Computed values

We ran PBEsol on ordered Pd3In1.5Ga0.5Ti [Cmmm] and found that its K_0 is 149 GPa.
We ran HSE06 on Cs3AuI2 [I4/mmm] and found that its K_0 is 8 GPa.
When MoGeAs [P3212] is calculated with MACE-MPA-0 (machine-learned potential), the K_0 is 146 GPa.
When PbMgSnHgTe4 [P2/m] is calculated with PBEsol, the K_0 is 48 GPa.
We ran PET-OMAD-S (machine-learned potential) on ordered Mg0.5Hg0.25Zn0.25Te [Pmm2] and found that its K_0 is 39 GPa.
When ordered Hf1.5Ti0.5CGe [P3m1] is calculated with PBEsol, the K_0 is 164 GPa.
We ran SevenNet-0 (machine-learned potential) on Ca2CdO3 [Immm] and found that its K_0 is 110 GPa.
We ran LDA on zinc blende Si0.5Ge0.5 [F-43m] and found that its K_0 is 84 GPa.